First-principles data

gas-phase reaction Hf(MeCp)2(CH3)2 + Si(NH2)4 → Hf(MeCp)(CH3)2(NH2) + Si(NH2)3(cyclo[C(CH3)CHCHCHCH]), second reactant: a molecular model of an amino group; surface modeled: silicon nitride; transition-state theory with Eckart tunneling on PBE0-D3(BJ)//ωB97X-D3(BJ) (remark: not checked against measurements; another of the model's groups binds in the highest saddle, which may lie too low); log10(k∞/cm³ molecule⁻¹ s⁻¹) at 100 °C -39.6; log10(k∞/cm³ molecule⁻¹ s⁻¹) at 200 °C -34.8; log10(k∞/cm³ molecule⁻¹ s⁻¹) at 300 °C -31.6; log10(k∞/cm³ molecule⁻¹ s⁻¹) at 400 °C -29.3
amorphous Ga-Zn oxide (Ga:Zn = 5:1), O atom (bonded to 3 Ga at 1.88 to 1.90 Å), defect-free, quenched sample 3; LAK on r2SCAN geometries (remark: such values missed their lab check; a learned potential made the glass); ¹⁷O C_Q 5.09 MHz
p(2×2)-reconstructed Si(100) (initially bare, buckled dimers) after an uptake of 13.5 F atoms nm⁻², one impact of a neutral 50 eV Ar atom, perpendicular incidence, impact site 0.1 Å from the centre of the largest hollow among the top atoms, path missing F (0.5 Å below the top) by 1.44 Å and Si (3.5 Å below the top) by 0.89 Å, slab temperature 0 K, depth origin at the host's highest atom, increasing downward; r2SCAN molecular dynamics (remark: one trajectory, not a mean); projectile nearest-neighbour distance after 515.3 fs 2.78 angstrom
tetragonal P42/nmc HfO2 with Ba substituting 6.25% of the cation sites and charge-compensating vacancies on 3.12% of the O sites, in-plane cell vectors of the polar phase's (111) plane scaled by +2% biaxial strain, own orientation of lowest energy, one special quasi-random Hf30Ba2O62 cell; DFT (LDA) (remark: not checked against measurements; the tetragonal cell is distorted, and is tetragonal only on average); mean optical dielectric constant 5.06
lone Hf adatom on stepped Pt(111) at the B step (triangular microfacet); transition-state theory on PBEsol (remark: the same calculation in r2SCAN+rVV10 missed its lab check on barriers; the adatom is metastable, as it's lower once it enters or rearranges the surface); single-path rate of terrace migration by hopping at 25 °C 1.6e+09 s⁻¹; single-path rate of terrace migration by hopping at 100 °C 6.8e+09 s⁻¹; single-path rate of terrace migration by hopping at 250 °C 3.6e+10 s⁻¹; single-path rate of terrace migration by hopping at 400 °C 9e+10 s⁻¹
α-cristobalite SiO2(101) with 4.9 single silanols per nm², Sb atom (in C8H23OSb2Si2; bonded to 2 Si and Sb) of the adsorbed product of the step O-Sb(OEt)2* + Sb(SiMe3)3 → O-Sb(OEt)(Sb(SiMe3)2)* + SiMe3(OEt) (earlier: Sb(OEt)3 binds at O-H and loses OEt as EtOH), coverage 0.61 per nm²; PBEsol ΔSCF on r2SCAN+rVV10 geometries (remark: not checked against measurements; the product may have lower forms; less sure, as electrons probably drifted into a level that the hole pulls down); core-level Sb 3d5/2 binding-energy shift (relative to Sb bonded to 3 Si in gaseous Sb(SiMe3)3) 0.46 eV
surface reaction Si2H6* → SiH3SiH2* + H* on the (111) face of NiSi with mixed Ni–Si termination and 1.9 preadsorbed OCH(CH3)CH2N(CH3)2 per nm², 1.54 nm² cell, dmap: 1-dimethylamino-2-propoxide; RPBE//rev-vdW-DF2 (remark: not checked against measurements; an adsorbed state may be short-lived; the layer rearranges into a lower form than its reference; the layer has a lower arrangement that the search missed); reaction energy for separately adsorbed reactants and products -1.29 eV
nonpolar o-phase (Pbcn) HfO2 (111) film with 5 layers of metal ions and vacuum on both sides, planes indexed in a 4.9 × 5.7 × 5.2 Å lattice, strained by -1.5% along both in-plane axes, bare surfaces; r2SCAN on r2SCAN+rVV10 geometries (remark: not checked against measurements; it may have no barrier to the lower form; only metastable); surface energy per unit area (mean of both faces, relative to the equally strained crystal) 1.61 J/m^2; formation energy from unstrained monoclinic (P21/c) bulk 584.5 meV per cation; abs. face-to-face vacuum-level offset 0.15 eV
amorphous In-Ga oxide (In:Ga = 1:1), In atom (bonded to 6 O; to 5 O without the defect; 3.59 Å from the defect) at an O vacancy (charge +2; the missing O was bonded to 1 In and 2 Ga; nearest metals Ga at 1.9 Å, Ga at 2.1 Å, In at 2.4 Å, In at 3.4 Å and In at 3.6 Å); LAK on r2SCAN geometries (remark: such values missed their lab check, which had only other elements; a learned potential made the glass); ¹¹⁵In quadrupolar coupling constant C_Q -262 MHz
the aqueous cleavage of the Al-O bond of Al(OH)2(H2O)-OSi(OH)3 (a cluster model of a silicate of Al) by two HF, 3 further explicit waters, etchant at 1 mol/L, its parts already together, a path on which the metal first binds the new group; ωB97M-V/SMD//B3LYP-D4 (remark: this method missed its lab check; includes the metal's uptake of water; the metal may hold too few waters; forms with a further bridge, which can be much lower, were left out); G(product complex) − G(separated reactants) at 25 °C -84.7 kJ mol⁻¹
initially bare 4H-SiC(11-20), after adsorbing 14.9 Br per nm², 1.07 nm² cell; r2SCAN+rVV10 (remark: a rebuilt layer, which a real surface needn't reach); ⟨q_Bader⟩, added Br, CN_Si = 1 -0.68 e; mean Br-Si bond length for added Br bonded to 1 Si 2.215 angstrom
single Cu adatom on W(110) with Zn in a quarter of its top layer; transition-state theory on RPBE (remark: not checked against measurements; the added element's arrangement is assumed; the prefactor is assumed, and may be tenfold off); adatom hop rate per path along the easy diffusion direction at 25 °C 48000 s⁻¹; adatom hop rate per path along the easy diffusion direction at 100 °C 2.6e+06 s⁻¹; adatom hop rate per path along the easy diffusion direction at 250 °C 2.6e+08 s⁻¹; adatom hop rate per path along the easy diffusion direction at 400 °C 3.6e+09 s⁻¹
B1 MgO, Li-B pair (Li_Mg–B_Mg), lowest-energy structure taken separately for each charge; HSEsol (remark: not checked against measurements); V_rel (q = -1, EF = VBM) 1.0 Å3; relaxation volume in charge state -1 with the Fermi level at the conduction band minimum -9.2 Å3
N2H4 adsorbed on Ru(0001) precovered with 9.8 CO per nm², 1.02 nm² cell; rev-vdW-DF2; shortest N–Ru bond length between adsorbate and surface 2.21 angstrom; intra-adsorbate N–H bond length 1.03 angstrom; d_N–N of the adsorbed species 1.47 angstrom
initially bare diamond(100), with symmetric dimers (2×1), after adsorbing 1.0 HCl per nm², 1.01 nm² slab cell; RPBE//r2SCAN+rVV10 (remark: r2SCAN+rVV10 missed its lab check on level shifts; r2SCAN+rVV10's magnetism here may be an artefact); E_vac(modified) − E_vac(unmodified), each relative to the potential deep in the slab -0.11 eV
hydrogenated amorphous silicon (a-Si:H) containing 10% hydrogen (H12Si108 supercell), reaction Si-H + HCl → Si-Cl + H2 of one molecule with one Si-H bond, one 1.49 Å Si–H bond picked for a low transition state, attacked Si bonded to H at 1.49 Å and Si at 2.34, 2.36 and 2.37 Å, leaving H bonded to 1 Si; rev-vdW-DF2 on r2SCAN+rVV10 geometries (remark: barely checked against measurements; a learned potential made the glass; other bonds change too; some cells of the glass have a lower form; probably about 0.2 eV too low, to judge by coupled cluster on molecules; the highest of 3 saddles; a higher saddle may lie on the way); E(TS) − E(free molecule) − E(empty glass) 0.66 eV